Simulation summary

Ni_2/C54-TiSi$_2$(001) (bare), lowest-energy motif found, surface reactions not excluded by r2SCAN+rVV10 (remark: it reacts with the surface, and a lower structure may well be missing; the thin slab distorts; the surface is metastable, as it has a lower form) => smallest Ni-Ni separation within the cluster 2.39 Å, closest contact with a surface Si atom 2.10 Å, cluster net charge from Bader analysis -1.76 e, net Hirshfeld spin moment of the cluster 0.0 Bohr magnetons, binding energy of the cluster to the surface, relative to the free cluster in the same frozen geometry (positive if bound) 9.48 eV
a 3-atom Ni cluster on bare Si(100), with buckled dimers (p(2×2)), lowest heaped or upright form by r2SCAN+rVV10 (remark: an atom lies within the surface; the lowest form lies wholly beneath the top layer) => smallest Ni-Ni separation within the cluster 2.52 Å, closest contact with a surface Si atom 2.25 Å, cluster net charge from Bader analysis -0.66 e, net Hirshfeld spin moment of the cluster 0.0 Bohr magnetons, binding energy of the cluster to the surface, relative to the free cluster in the same frozen geometry (positive if bound) 10.08 eV
cluster of 4 nickel atoms on hydroxylated monoclinic HfO$_2$($\bar{1}$11) with 2.3 terminal OH per nm² and 2.3 bridging OH per nm², most favorable stacked or standing-up configuration by r2SCAN+rVV10 => smallest Ni-Ni separation within the cluster 2.22 Å, closest contact with a surface O atom 1.88 Å, cluster net charge from Bader analysis 0.25 e, net Hirshfeld spin moment of the cluster 2.3 Bohr magnetons, binding energy of the cluster to the surface, relative to the free cluster in the same frozen geometry (positive if bound) 4.93 eV
a 3-atom Ni cluster on TiN(111), with a full layer of F in the places of the next N, lowest heaped or upright form by r2SCAN+rVV10 (remark: an idealized termination) => smallest Ni-Ni separation within the cluster 2.19 Å, closest contact with a surface F atom 2.00 Å, cluster net charge from Bader analysis 0.58 e, net Hirshfeld spin moment of the cluster 2.7 Bohr magnetons, binding energy of the cluster to the surface, relative to the free cluster in the same frozen geometry (positive if bound) 1.17 eV